Computed values

| Crystal | Symmetry | Case | Functional | Result |
|---|---|---|---|---|
| half-Heusler NaCdAs(110) surface | - | 9.2 Å thick | HSE06 | computed minimum vertical band gap 0.818 eV |
| Ga8 In1 Zn6(0001) surface | R-3 | 9.4 Å thick | LDA | electronic DOS in a window of about ±0.2 eV centered on the Fermi energy 0.385 states/eV per atom |
| Cu5 Pt1 | Cm | - | PBEsol | electronic DOS in a window of about ±0.4 eV centered on the Fermi energy 0.391 states/eV per atom |
| SrCuPtGe2 | I-4m2 | (100) surface, 10.7 Å film | HISS | computed E_gap 0.00 eV |
| ordered CdS0.5Se0.5(110) surface | I41/amd | 7.8 Å thick | PBEsol | electron affinity 4.96 eV |
| InGa3P2As2 | Pmm2 | - | WC | computed maximum gap around the Fermi energy 0.653 eV; computed E_LUMO − E_HOMO 0.653 eV |
| Au5 Co1 | - | (101) film, approx. thickness: 11 Å, orientation: {331} (parent cubic basis) | HSE12 | vacuum work function 4.87 eV |
| Ni2 Rh1 Sc4 | R-3m | - | r²SCAN | a-axis length 4.450 Å; lattice constant c 21.79 Å |
| Ag3 Al1 | P4/mmm | - | r²SCAN | electronic DOS in a window of about ±0.4 eV centered on the Fermi energy 0.253 states/eV per atom |
| Cd6 S1 Se1 Te4 | P3m1 | neutral cadmium vacancy (V_{Cd}) (site 6 of 6), 36-atom simulation cell | LDA | largest on-site spin moment 0.000 μB |
| Mo2V2S7Se | P1 | Bi substituting for Mo (next to 5 S and 1 Se), 1 in 4 | optB86b-vdW | electronic DOS in a window of about ±0.4 eV centered on the Fermi energy 0.533 states/eV per atom |
| Cu4 Ga6 Y1 | P-6m2 | gallium-site germanium (Ge_{Ga}) (12-fold site), site fraction 1/18 | r²SCAN | ΔE_sub 0.60 eV |